First-principles data

compound & symmetry & case & functional & result \\
\hline
tetragonal SrAuZnSi₂ & I4̄m2 & - & DFT (LDA) & near-Fermi-level density of states (DOS, window half-width ≈ 0.2 eV) 0.233 states/eV per atom \\
monoclinic Sr₂PtZn & P2₁/m & - & vdW-DF2 & near-Fermi-level density of states (DOS, window half-width ≈ 0.2 eV) 0.551 states/eV per atom \\
tetragonal LaYInGa(110) surface & P4mm & thickness t = 7.8 Å & DFT-r2SCAN & near-Fermi-level density of states (DOS, window half-width ≈ 0.2 eV) 1.086 states/eV per atom \\
MoFe4 & I4/m & (101) surface, 7.9 Å film & DFT-PBEsol & near-Fermi-level density of states (DOS, window half-width ≈ 0.2 eV) 0.951 states/eV per atom; electron spin polarization in an energy window around EF -13.12 %; maximum local spin moment 2.529 μ_B \\
tetragonal GaBi₂ & I4/mmm & - & r2SCAN+SOC & near-Fermi-level density of states (DOS, window half-width ≈ 0.2 eV) 0.464 states/eV per atom; Fermi-surface average of vF 8.339 10⁵ m/s \\
cubic Ni₆BSn₂(111) surface & Fm3̄m & thickness t = 13.0 Å & DFT-HSE06 & near-Fermi-level density of states (DOS, window half-width ≈ 0.2 eV) 0.435 states/eV per atom \\
tetragonal MnCoGa(110) surface & I4mm & thickness t = 10.4 Å & DFT-HSE06 & near-Fermi-level density of states (DOS, window half-width ≈ 0.2 eV) 0.189 states/eV per atom; electron spin polarization in an energy window around EF 51.76 %; maximum local spin moment 3.992 μ_B \\
hexagonal La₂PtAs₂(101̄0) surface & P6₃/mmc & thickness t = 15.0 Å & DFT-PBEsol & near-Fermi-level density of states (DOS, window half-width ≈ 0.2 eV) 0.294 states/eV per atom \\
orthorhombic YGe(100) surface & Pnma & thickness t = 15.8 Å & r2SCAN+rVV10 & near-Fermi-level density of states (DOS, window half-width ≈ 0.2 eV) 0.592 states/eV per atom \\
tetragonal Ti₄Nb₄Zn(100) surface & I4/mmm & thickness t = 9.4 Å & DFT (LDA) & near-Fermi-level density of states (DOS, window half-width ≈ 0.2 eV) 1.343 states/eV per atom \\
hexagonal TaIrRh(101̄0) surface & P6₃/mmc & thickness t = 11.4 Å & DFT-PBEsol & near-Fermi-level density of states (DOS, window half-width ≈ 0.2 eV) 0.682 states/eV per atom \\
hexagonal Hf₂Zr₇(101̄0) surface & P6̄2m & thickness t = 7.5 Å & r2SCAN+SOC & near-Fermi-level density of states (DOS, window half-width ≈ 0.2 eV) 1.536 states/eV per atom \\
monoclinic Au₈Ag₃(100) surface & C2/m & thickness t = 13.2 Å & DFT-HSE06 & near-Fermi-level density of states (DOS, window half-width ≈ 0.2 eV) 0.216 states/eV per atom \\
hexagonal Zr₂Se(112̄0) surface & P6₃/mmc & thickness t = 3.5 Å & DFT-r2SCAN & near-Fermi-level density of states (DOS, window half-width ≈ 0.2 eV) 0.796 states/eV per atom \\
Au2Cu8Si & C2/m & (100) surface, 6.3 Å film & DFT-PBEsol & near-Fermi-level density of states (DOS, window half-width ≈ 0.2 eV) 0.380 states/eV per atom \\
monoclinic MgZnBi & C2/m & 2D form, 1L nanosheet & HSE06+D3(BJ) & near-Fermi-level density of states (DOS, window half-width ≈ 0.2 eV) 0.150 states/eV per atom \\